Relaxed structures from a DFT study of interstitial Cu at the Ga core of the Frank partial of vacancy type in GaAs (F-43m)

They can include metastable forms and reference structures, such as a clean host or a free molecule. Learned potentials proposed many of the starting structures, and made any amorphous part.

The defect in the dipole's cell (As308CuGa308, charge -2, net moment 1 μB), relaxed in r2SCAN:
617
Lattice="21.3215 -21.2769 -1.8854 20.0624 21.2769 1.9412 0 0 16.0337" pbc="T T T"
As 23.975 -11.871 0.048
Ga 26.296 -11.029 0.026
As 26.3 -8.571 0.025
Ga 21.708 -7.745 0.047
Ga 28.548 -7.583 0
As 33.077 -7.478 0.036
Ga 7.861 -6.634 0.048
As 21.713 -5.301 0.042
As 28.502 -5.173 -0.012
Ga 24.013 -4.52 0.023
As 7.908 -4.167 0.038
Ga 30.571 -3.892 0.003
Ga 10.274 -3.611 -0.034
Ga 3.349 -2.957 0.034
As 24.122 -2.089 -0.004
Ga 26.424 -1.253 -0.021
As 3.492 -0.473 0.046
As 19.104 -18.34 0.098
Ga 21.491 -17.578 0.098
As 21.586 -15.114 0.075
Ga 23.946 -14.336 0.061
Ga 16.959 -14.081 0.082
As 17.01 -11.619 0.072
Ga 19.356 -10.937 0.064
Ga 12.429 -10.396 0.081
As 19.385 -8.489 0.059
As 12.444 -7.944 0.09
Ga 14.813 -7.385 0.058
Ga 35.266 -6.266 0.057
As 14.844 -4.955 0.057
Ga 17.19 -4.325 0.061
As 35.267 -3.737 0.064
Ga 37.623 -2.85 0.066
As 17.241 -1.907 0.084
Ga 19.558 -1.174 0.061
Ga 12.689 -0.597 0.089
As 37.702 -0.351 0.059
Ga 14.95 2.114 0.211
Ga 30.042 -1.627 0.522
As 12.595 1.736 0.859
Ga 9.479 7.571 1.797
As 7.366 6.182 1.937
As 14.091 7.649 1.923
As 9.537 10.028 1.878
Ga 11.694 11.322 1.912
Ga 27.466 -14.289 2.033
As 27.478 -11.786 2.037
Ga 29.685 -10.614 2.014
As 22.843 -8.587 2.049
As 29.757 -8.159 2.027
Ga 25.152 -7.764 2.033
As 25.14 -5.318 2.028
Ga 20.611 -4.449 2.05
Ga 27.393 -4.384 2
As 4.496 -3.841 2.037
Ga 6.883 -3.17 2.047
As 20.7 -2.014 2.048
As 27.649 -1.973 1.973
Ga 23.018 -1.258 2.022
As 7.154 -0.668 2.036
Ga 4.807 0.312 2.028
As 22.999 1.174 2.038
Ga 25.316 1.937 2.03
As 4.971 2.814 2.01
Ga 7.382 3.607 2.012
As 32.181 3.574 2.049
Ga 34.564 4.072 2.038
As 25.31 4.349 2.024
As 18.538 4.521 2.043
Ga 27.654 4.926 2.026
Ga 20.827 5.298 2.025
As 34.667 6.551 2.021
As 27.725 7.361 2.012
As 20.846 7.739 1.995
Ga 30.101 7.873 2.018
Ga 23.16 8.475 2
Ga 16.332 8.58 1.966
As 30.123 10.327 2.006
As 23.186 10.92 1.987
As 16.306 11.024 1.952
Ga 25.525 11.604 1.994
Ga 18.609 11.865 1.968
As 25.56 14.051 1.983
As 18.634 14.322 1.96
Ga 20.973 15.103 1.971
As 21.041 17.563 1.964
As 22.678 -18.407 2.105
Ga 17.936 -17.487 2.102
As 25.123 -15.15 2.067
As 18.066 -15.006 2.086
Ga 20.427 -14.275 2.081
As 20.483 -11.811 2.068
As 13.548 -11.324 2.076
Ga 22.82 -11.043 2.055
Ga 15.902 -10.707 2.076
As 15.924 -8.258 2.074
As 8.955 -7.567 2.058
Ga 18.272 -7.616 2.064
Ga 11.305 -6.962 2.064
Ga 31.902 -6.827 2.054
As 18.295 -5.181 2.065
As 11.321 -4.483 2.065
As 31.851 -4.362 2.077
Ga 13.729 -4.112 2.063
Ga 33.995 -2.976 2.058
As 13.701 -1.719 2.068
Ga 16.078 -1.075 2.074
As 34.047 -0.301 2.058
Ga 38.947 0.455 2.058
Ga 31.904 1.112 2.074
As 16.254 1.316 2.087
Ga 18.522 2.09 2.056
Ga 13.986 5.254 2.127
As 11.564 4.748 2.524
Ga 30.336 -1.646 2.89
As 12.742 1.495 3.378
As 10.853 6.88 3.673
Ga 12.901 8.272 3.91
As 12.896 10.703 3.928
As 15.146 14.248 3.949
Ga 26.285 -11.028 4.041
As 26.294 -8.566 4.041
As 12.446 -7.932 4.046
Ga 28.527 -7.543 4.024
As 28.488 -5.14 4.031
Ga 24.015 -4.525 4.037
Ga 3.348 -2.96 4.032
As 24.13 -2.095 4.036
Ga 26.439 -1.268 4.014
Ga 19.563 -1.169 4.042
As 3.491 -0.477 4.005
Ga 1.156 0.396 4
Ga 35.354 0.517 4.039
As 26.404 1.123 4.047
Ga 21.867 2.011 4.04
Ga 15.035 2.112 4.021
As 8.554 2.611 4.043
As 35.618 3.058 4.044
Ga 3.751 3.648 3.995
As 21.918 4.448 4.035
Ga 24.228 5.182 4.043
Ga 17.428 5.343 4.044
As 31.208 6.962 4.036
Ga 33.576 7.495 4.029
As 24.273 7.615 4.005
As 17.437 7.777 3.989
Ga 26.611 8.274 3.995
Ga 19.732 8.583 3.999
As 26.64 10.708 3.993
As 19.746 11.032 3.979
Ga 29.013 11.253 4.006
Ga 15.13 11.769 3.956
Ga 22.071 11.793 3.987
As 22.116 14.25 3.978
Ga 24.467 14.966 3.988
Ga 17.461 15.129 3.962
As 17.497 17.599 3.955
Ga 19.865 18.399 3.962
As 19.963 20.876 3.953
As 19.107 -18.341 4.109
Ga 21.495 -17.582 4.11
As 21.585 -15.117 4.088
Ga 23.944 -14.34 4.075
Ga 16.95 -14.096 4.087
As 23.969 -11.873 4.062
As 17.005 -11.632 4.077
Ga 19.352 -10.943 4.072
Ga 12.434 -10.385 4.065
As 19.383 -8.494 4.067
Ga 21.708 -7.749 4.055
As 33.088 -7.498 4.055
Ga 14.811 -7.365 4.084
Ga 7.858 -6.639 4.064
Ga 35.271 -6.269 4.065
As 21.714 -5.305 4.052
As 14.835 -4.93 4.09
Ga 17.187 -4.322 4.07
As 7.898 -4.174 4.066
Ga 30.516 -3.787 4.131
As 35.272 -3.738 4.052
Ga 37.627 -2.85 4.067
As 17.246 -1.904 4.056
Ga 12.694 -0.79 4.125
As 37.706 -0.351 4.062
Ga 8.236 0.107 4.148
As 30.581 0.548 4.119
As 19.564 1.262 4.084
As 28.743 4.112 4.051
As 15.166 4.505 4.089
Ga 31.126 4.509 4.069
Ga 10.265 -3.645 4.169
Ga 11.034 3.097 4.245
As 10.341 -1.231 4.807
Ga 28.604 1.816 4.818
Cu 29.694 -1.591 5.154
Ga 9.561 7.336 5.792
As 9.6 9.882 5.832
As 7.351 6.147 5.901
As 13.997 7.523 5.945
Ga 11.696 11.295 5.937
Ga 27.5 -14.31 6.047
As 27.492 -11.801 6.034
Ga 29.72 -10.661 5.955
As 29.774 -8.184 6
Ga 25.143 -7.77 6.046
Ga 31.902 -6.802 6.043
As 4.464 -3.853 6.044
Ga 22.976 -1.266 6.032
Ga 4.664 0.334 6.03
As 22.944 1.164 6.045
Ga 25.231 1.894 6.037
As 4.953 2.818 5.999
Ga 7.378 3.601 6.018
As 25.345 4.329 6.03
Ga 27.673 5.054 6.03
Ga 20.809 5.289 6.038
As 34.655 6.527 6.034
As 27.709 7.455 6.02
As 20.856 7.732 5.999
Ga 30.102 7.897 6.031
Ga 16.248 8.514 5.985
Ga 23.168 8.477 6.005
As 30.128 10.347 6.017
As 23.187 10.919 5.993
As 16.283 10.978 5.966
Ga 25.529 11.585 6.001
Ga 18.589 11.843 5.979
As 25.56 14.037 5.994
As 18.625 14.306 5.969
Ga 20.965 15.095 5.977
As 21.037 17.558 5.967
As 22.691 -18.406 6.118
Ga 17.935 -17.488 6.111
As 25.14 -15.15 6.077
As 18.06 -15.007 6.095
Ga 20.421 -14.276 6.089
As 20.477 -11.813 6.077
As 13.535 -11.31 6.082
Ga 22.813 -11.046 6.066
Ga 15.897 -10.725 6.081
As 22.835 -8.591 6.061
As 15.923 -8.282 6.076
As 8.968 -7.571 6.068
Ga 18.268 -7.624 6.072
Ga 11.353 -7.087 6.078
As 25.117 -5.328 6.053
As 18.288 -5.191 6.071
As 11.404 -4.663 6.081
Ga 20.603 -4.458 6.057
Ga 27.372 -4.42 6.055
As 31.911 -4.294 6.064
Ga 13.738 -4.008 6.096
Ga 6.831 -3.168 6.061
Ga 34.075 -2.958 6.066
As 20.659 -2.024 6.055
As 27.591 -2.002 6.101
As 13.845 -1.566 6.132
Ga 16.193 -1.033 6.073
As 6.915 -0.647 6.081
As 34.142 -0.332 6.068
Ga 38.957 0.453 6.066
Ga 31.978 0.916 6.095
As 16.053 1.368 6.125
Ga 18.386 2.107 6.071
As 32.168 3.45 6.064
Ga 34.538 4.041 6.05
As 18.508 4.534 6.067
Ga 13.892 5.074 6.076
As 12.102 3.438 6.385
As 10.369 -1.185 7.339
Ga 28.606 1.818 7.293
As 10.71 6.878 7.848
Ga 12.832 8.204 7.942
As 12.887 10.657 7.945
Ga 26.295 -11.037 8.045
As 26.296 -8.58 8.045
Ga 28.55 -7.615 8.028
As 28.524 -5.212 8.032
Ga 10.274 -3.61 7.982
Ga 3.351 -2.958 8.05
Ga 8.309 0.213 7.972
Ga 1.16 0.397 8.039
As 26.388 1.137 8.042
As 19.563 1.259 8.045
Ga 21.863 2.015 8.047
As 8.592 2.825 8.038
Ga 3.772 3.649 8.006
As 28.735 4.12 8.022
As 21.921 4.45 8.037
Ga 31.122 4.49 8.047
Ga 24.228 5.186 8.014
As 31.206 6.949 8.033
Ga 33.568 7.501 8.033
As 24.268 7.619 8.015
As 17.447 7.776 7.985
Ga 26.607 8.272 8.038
Ga 19.74 8.58 7.993
As 26.635 10.706 8.017
As 19.748 11.029 7.984
Ga 29.006 11.254 8.019
Ga 15.112 11.76 7.962
Ga 22.071 11.79 7.993
As 15.146 14.245 7.958
As 22.108 14.244 7.984
Ga 24.456 14.957 7.991
Ga 17.461 15.13 7.969
As 17.502 17.602 7.96
Ga 19.873 18.403 7.97
As 19.99 20.88 7.962
As 19.107 -18.341 8.116
Ga 21.493 -17.579 8.115
As 21.585 -15.116 8.091
Ga 23.945 -14.338 8.079
Ga 16.944 -14.1 8.099
As 23.974 -11.875 8.065
As 17 -11.635 8.089
Ga 19.347 -10.948 8.082
Ga 12.427 -10.399 8.097
As 19.377 -8.499 8.077
As 12.442 -7.946 8.106
Ga 21.7 -7.753 8.066
As 33.077 -7.463 8.058
Ga 14.81 -7.387 8.074
Ga 7.861 -6.631 8.065
Ga 35.275 -6.264 8.075
As 21.698 -5.31 8.066
As 14.84 -4.958 8.072
Ga 23.997 -4.535 8.06
Ga 17.185 -4.326 8.076
As 7.908 -4.165 8.054
Ga 30.573 -3.882 8.057
As 35.288 -3.736 8.077
Ga 37.64 -2.851 8.08
As 24.069 -2.103 8.054
As 17.228 -1.909 8.091
Ga 29.559 -1.702 8.085
Ga 26.345 -1.253 8.092
Ga 19.539 -1.172 8.064
Ga 12.689 -0.597 8.103
As 3.494 -0.473 8.062
As 37.714 -0.353 8.077
As 30.542 0.508 8.067
Ga 35.366 0.515 8.079
As 35.619 3.049 8.053
Ga 10.698 4.383 8.14
As 15.11 4.516 8.117
Ga 17.385 5.345 8.078
Ga 14.95 2.113 8.225
As 12.595 1.737 8.874
Ga 9.48 7.57 9.812
As 14.095 7.643 9.943
As 9.539 10.028 9.889
Ga 11.693 11.328 9.935
Ga 29.695 -10.626 10.031
As 29.772 -8.169 10.047
As 25.157 -5.308 10.05
Ga 27.422 -4.371 10.028
As 27.746 -1.945 10.046
Ga 22.937 -1.246 10.036
Ga 4.808 0.312 10.046
Ga 25.297 1.954 10.049
As 4.971 2.814 10.026
Ga 7.382 3.607 10.029
As 25.297 4.362 10.041
Ga 27.644 4.927 10.043
Ga 20.824 5.301 10.041
As 7.367 6.182 9.953
As 34.649 6.52 10.037
As 27.721 7.362 10.027
As 20.844 7.741 10.011
Ga 30.097 7.874 10.034
Ga 23.158 8.478 10.016
Ga 16.335 8.578 9.983
As 30.12 10.328 10.022
As 23.185 10.922 10.003
As 16.31 11.021 9.969
Ga 25.524 11.606 10.01
Ga 18.612 11.863 9.985
As 25.559 14.053 9.999
As 18.637 14.321 9.976
Ga 20.975 15.103 9.988
As 21.042 17.563 9.979
As 22.679 -18.408 10.123
Ga 17.937 -17.489 10.118
As 25.123 -15.151 10.084
As 18.064 -15.008 10.103
Ga 20.426 -14.276 10.097
Ga 27.467 -14.291 10.05
As 20.482 -11.812 10.085
As 27.481 -11.789 10.054
As 13.544 -11.331 10.091
Ga 22.82 -11.042 10.071
Ga 15.897 -10.713 10.092
As 22.845 -8.584 10.066
As 15.918 -8.265 10.09
Ga 25.157 -7.758 10.051
As 8.954 -7.564 10.074
Ga 18.265 -7.622 10.081
Ga 11.303 -6.961 10.08
Ga 31.899 -6.785 10.064
As 18.282 -5.187 10.082
As 11.319 -4.482 10.082
Ga 20.594 -4.454 10.068
As 31.899 -4.279 10.064
Ga 13.727 -4.112 10.079
As 4.496 -3.84 10.054
Ga 6.883 -3.17 10.064
Ga 34.056 -2.936 10.072
As 20.643 -2.017 10.062
As 13.697 -1.719 10.084
Ga 16.072 -1.075 10.088
As 7.154 -0.668 10.053
As 34.068 -0.303 10.073
Ga 38.953 0.455 10.077
Ga 31.863 0.983 10.087
As 22.981 1.183 10.053
As 16.252 1.315 10.103
Ga 18.519 2.091 10.072
As 32.154 3.474 10.061
Ga 34.537 4.032 10.054
As 18.536 4.522 10.059
Ga 13.988 5.249 10.146
As 11.565 4.747 10.539
As 12.742 1.494 11.395
As 10.853 6.88 11.689
Ga 12.902 8.269 11.926
As 12.9 10.701 11.943
Ga 28.525 -7.58 12.037
As 28.516 -5.188 12.031
Ga 24 -4.537 12.047
As 24.041 -2.106 12.021
Ga 26.313 -1.275 12.046
As 3.492 -0.477 12.022
Ga 1.157 0.395 12.019
As 26.387 1.12 12.048
Ga 15.036 2.109 12.04
Ga 3.752 3.648 12.013
As 31.205 6.949 12.042
Ga 33.571 7.486 12.042
As 24.269 7.622 12.022
As 17.438 7.776 12.007
Ga 26.608 8.278 12.009
Ga 19.733 8.582 12.018
As 26.638 10.712 12.008
As 19.747 11.032 11.997
Ga 29.011 11.256 12.021
Ga 15.133 11.767 11.973
Ga 22.072 11.793 12.005
As 15.152 14.247 11.965
As 22.116 14.25 11.995
Ga 24.468 14.966 12.005
Ga 17.466 15.128 11.978
As 17.505 17.598 11.973
Ga 19.87 18.398 11.979
As 19.968 20.875 11.97
As 19.105 -18.342 12.127
Ga 21.493 -17.583 12.127
As 21.584 -15.119 12.104
Ga 23.943 -14.343 12.091
Ga 16.949 -14.096 12.104
As 23.967 -11.877 12.078
As 17.004 -11.633 12.093
Ga 26.283 -11.036 12.058
Ga 19.35 -10.946 12.089
Ga 12.433 -10.385 12.079
As 26.289 -8.577 12.057
As 19.379 -8.498 12.083
As 12.444 -7.933 12.062
Ga 21.703 -7.754 12.071
As 33.086 -7.481 12.059
Ga 14.809 -7.367 12.1
Ga 7.858 -6.639 12.081
Ga 35.277 -6.265 12.079
As 21.702 -5.312 12.066
As 14.831 -4.932 12.107
Ga 17.181 -4.323 12.089
As 7.898 -4.174 12.084
Ga 30.567 -3.859 12.054
As 35.285 -3.737 12.073
Ga 3.348 -2.961 12.051
Ga 37.637 -2.85 12.087
As 17.229 -1.905 12.077
Ga 19.539 -1.166 12.065
Ga 12.696 -0.789 12.144
As 37.711 -0.352 12.078
As 30.54 0.495 12.104
Ga 35.36 0.514 12.07
As 19.556 1.265 12.102
Ga 21.857 2.017 12.06
As 8.555 2.61 12.06
As 35.619 3.051 12.062
As 28.733 4.112 12.064
As 15.169 4.501 12.107
As 21.913 4.453 12.053
Ga 31.119 4.493 12.065
Ga 24.221 5.191 12.061
Ga 17.429 5.341 12.063
Ga 10.266 -3.645 12.187
Ga 29.539 -1.7 12.244
Ga 8.237 0.107 12.166
Ga 11.034 3.097 12.261
As 10.342 -1.231 12.827
Ga 28.598 1.815 12.815
Ga 9.562 7.332 13.81
As 7.351 6.145 13.919
As 9.603 9.878 13.853
Ga 11.693 11.304 13.941
Ga 29.722 -10.663 13.977
As 29.777 -8.188 14.019
Ga 27.392 -4.372 14.012
As 27.649 -1.957 13.957
Ga 22.958 -1.264 14.049
Ga 4.664 0.333 14.048
Ga 25.228 1.901 14.043
As 4.953 2.817 14.017
Ga 7.378 3.6 14.035
As 25.342 4.335 14.043
Ga 27.67 5.062 14.044
As 34.655 6.527 14.049
As 13.999 7.52 13.96
As 27.708 7.461 14.032
As 20.857 7.732 14.019
Ga 30.101 7.897 14.038
Ga 16.249 8.513 14.002
Ga 23.168 8.478 14.026
As 30.128 10.347 14.029
As 23.187 10.92 14.012
As 16.285 10.977 13.984
Ga 25.53 11.585 14.019
Ga 18.59 11.842 13.997
As 25.56 14.037 14.012
As 18.626 14.306 13.987
Ga 20.966 15.095 13.995
As 21.038 17.558 13.987
As 22.69 -18.406 14.135
Ga 17.932 -17.486 14.127
As 25.14 -15.15 14.094
As 18.062 -15.004 14.112
Ga 20.423 -14.274 14.105
Ga 27.5 -14.311 14.065
As 20.48 -11.81 14.094
As 27.493 -11.802 14.051
As 13.538 -11.304 14.097
Ga 22.816 -11.041 14.082
Ga 15.899 -10.721 14.097
As 22.841 -8.585 14.075
As 15.924 -8.279 14.092
Ga 25.149 -7.758 14.06
As 8.969 -7.573 14.085
Ga 18.268 -7.623 14.088
Ga 11.354 -7.088 14.095
Ga 31.907 -6.803 14.057
As 25.138 -5.312 14.051
As 18.287 -5.19 14.088
As 11.404 -4.664 14.099
Ga 20.601 -4.457 14.073
As 31.905 -4.303 14.05
Ga 13.738 -4.008 14.115
As 4.464 -3.853 14.062
Ga 6.831 -3.169 14.079
Ga 34.065 -2.963 14.078
As 20.646 -2.024 14.071
Ga 16.194 -1.034 14.101
As 6.915 -0.647 14.099
As 34.127 -0.33 14.08
Ga 38.954 0.452 14.087
Ga 31.959 0.926 14.073
As 22.942 1.167 14.057
As 16.054 1.368 14.146
Ga 18.387 2.107 14.094
As 32.167 3.456 14.054
Ga 34.537 4.043 14.061
As 18.508 4.533 14.088
Ga 13.893 5.072 14.093
Ga 20.809 5.289 14.06
As 13.845 -1.566 14.154
As 12.102 3.438 14.401
Ga 28.594 1.834 15.286
As 10.368 -1.186 15.358
As 10.709 6.878 15.867
Ga 8.309 0.212 15.989
As 26.392 1.136 16.038
Ga 3.771 3.648 16.023
As 28.738 4.131 16.031
Ga 31.127 4.508 16.046
Ga 24.233 5.181 16.035
As 31.208 6.963 16.041
Ga 33.572 7.509 16.047
As 24.27 7.615 16.034
As 17.447 7.776 16.003
Ga 12.83 8.207 15.952
Ga 19.74 8.58 16.013
As 12.884 10.661 15.951
As 26.636 10.705 16.034
As 19.748 11.029 16.003
Ga 29.007 11.251 16.035
Ga 15.11 11.761 15.977
Ga 22.071 11.789 16.012
As 15.143 14.246 15.975
As 22.108 14.244 16.003
Ga 24.456 14.956 16.009
Ga 17.459 15.131 15.987
As 17.499 17.603 15.983
Ga 19.871 18.403 15.99
As 19.988 20.88 15.98
Ga 1.158 0.397 16.057
Ga 35.348 0.516 16.101
As 30.585 0.638 16.076
As 19.57 1.257 16.065
Ga 21.872 2.01 16.068
As 8.592 2.825 16.056
As 35.614 3.056 16.069
As 21.926 4.446 16.057
As 15.11 4.517 16.135
Ga 17.384 5.345 16.097
Ga 26.609 8.271 16.056
Ga 10.699 4.382 16.158
